Computed values

| compound | symmetry | system | theory | remark | interatomic separation r(Ni-C) for the 4 C atoms closest to Ni [Å] |
|---|---|---|---|---|---|
| 4H-SiC | P6_3mc, #186 | nickel incorporated on the silicon sublattice (NiSi), 4H polytype, hexagonal silicon site, q = -2, 2 unpaired spins | GGA-PBEsol | from a small supercell, whose images affect the defect strongly | 1.98 |